r2SCAN+rVV10 run on rearranged amorphous SiO2 with free OH groups after adsorption of 4.1 HF/nm², simulation cell with a 1.45 nm² cross-section parallel to the surface (remark: a rebuilt layer, which a real surface needn't reach; one patch of a glass that a learned potential made) finished: mean Bader charge before the modification (lifted surface Si bonded to 1 F of the added atoms) = 3.35 e, mean Bader charge after the modification (lifted surface Si bonded to 1 F of the added atoms) = 3.36 e, mean length of the intact back bonds to O before the modification (lifted surface Si bonded to 1 F of the added atoms) = 1.639 Å, mean length of the intact back bonds to O after the modification (lifted surface Si bonded to 1 F of the added atoms) = 1.612 Å
r2SCAN + Boltzmann transport run on Al/Sc-terminated L12 Al3Sc(100) with a flat, clean surface, primitive surface cell (remark: this method missed its lab check on pure metals) finished: diffuseness 1 - p of electron scattering (share of drift momentum lost, 0 if specular) = 0.004, added resistivity times thickness per surface of a thick film = 0.10 μΩ cm nm, diffuseness 1 - p of electron scattering (share of drift momentum lost, 0 if specular) (before relaxation) = 0.006, added resistivity times thickness per surface of a thick film (if it were fully diffuse) = 26.80 μΩ cm nm
PBE0-D3(BJ) run on gas-phase reaction B(NMe2)(OH)2 → B(NMe2)(OH) + OH finished: B-O distance to the leaving ligand in the reactant = 1.380 Å, total Wiberg-Mayer bond order to the leaving ligand = 1.06, relaxed force constant of the bond that breaks = 572 N/m, Bader charge on the leaving ligand in the reactant = -0.81 e, electronic dissociation energy to unrelaxed fragments = 599 kJ/mol
PBE0-D3(BJ)//ωB97X-D3(BJ) run on intermediate of the gas-phase reaction Hf(N(CH3)2)3Cp + HOSiH2OSiH2OH → Hf(OSiH2OSiH2OH)(N(CH3)2)3 + CpH, singlet, whose only reacting bonds are the old H-O and the new Hf-O and the new H-C, off the path; path: proton relay through the neighboring OH; second reactant: a molecular model of a pair of neighbouring silanols; surface modeled: silica (remark: not checked against measurements) finished: enthalpy at 298 K relative to the separated reactants = -75.3 kJ/mol
rev-vdW-DF2 run on Al(CH2CHCH2)(N(CH3)2)2 surface species on (110)-oriented, Al/Rh-terminated RhAl (remark: this method missed its lab check on binding energies) finished: harmonic free energy of adsorption at 10 Pa (200 °C) = -1.47 eV, harmonic free energy of adsorption at 10 Pa (300 °C) = -1.11 eV, harmonic free energy of adsorption at 10 Pa (400 °C) = -0.76 eV
r2SCAN+rVV10 run on AlN(10-10) with each surface Al terminated by one F and each surface N by one H, etch step *NH + HF(g) → F (on 1 Al) + *NH-H (HF splitting its H-F bond), computational cell spanning 0.93 nm² in the surface plane (remark: the product has a lower form; charges from the smooth valence density) finished: total Bader charge of the atoms that came from the gas (with the products adsorbed) = -0.31 e
r2SCAN+rVV10 run on bare (0001) surface of α-Al2O3, band of the antisymmetric deformation of CH3 bonded to Si (mixed with the antisymmetric deformation of CH3 bonded to N; 6 modes per cell) at the reacting site after the step SiMe3(NMe2) → SiMe3* + NMe2*, cell covering 1.4 square nanometres (remark: such values missed their lab check in r2SCAN+rVV10; the product may have lower forms) finished: harmonic wavenumber of the band's lowest mode = 1416 cm-1, harmonic wavenumber of the band's highest mode = 1474 cm-1, harmonic wavenumber (as seen by a field normal to the surface) = 1465 cm-1, harmonic wavenumber (as seen by a field parallel to the surface) = 1433 cm-1
r2SCAN-D4//ωB97X-D3(BJ) run on I⁻ + PbI2⁺ (rearranged) ion-pair channel of gas-phase PbI3 under electron impact (remark: not checked against measurements) finished: thermochemical threshold energy at 0 K = 6.29 eV
PBEsol + Kubo-Greenwood run on amorphous VSi2, melt-quenched, atoms at rest (remark: the same calculation in r2SCAN missed its lab check on glasses; such Si-rich glasses come out far too low; not fully relaxed; a learned potential made the glass) finished: residual resistivity = 198 μΩ cm
ωB97M-V without VV10//ωB97X-D3(BJ) run on gaseous RuOBr, name: bromooxoruthenium (remark: not checked against measurements; a ground state's spin is unsure) finished: mean static electronic polarizability = 9.53 Å³
RPBE//rev-vdW-DF2 run on reaction NO* → N* + O* on Mo/N-terminated β-Mo2N(001) finished: activation barrier from the adsorbed reactant = 0.33 eV
scalar-relativistic r2SCAN run on isolated neutral P–Co atom pair, lowest electronic state found, interaction energy divided by the bare nuclear Coulomb repulsion (remark: not checked against measurements) finished: screening function (0.2 Å apart) = 0.265, screening function (0.25 Å apart) = 0.210, screening function (0.3 Å apart) = 0.165, screening function (0.35 Å apart) = 0.130, screening function (0.4 Å apart) = 0.104, screening function (0.45 Å apart) = 0.0836